First-principles data

a missing O atom near the interface of noncrystalline Al2O3 with the β-Ga2O3(-201) surface (at a depth of 5.4 Å in amorphous Al2O3 from interface 2, 3-fold coordinated by Al) was studied in r2SCAN meta-GGA (remark: one site in one model; shallow levels aren't counted; a lower structure may be missing), where its stable charge across the gap of β-Ga2O3 equals 2 e.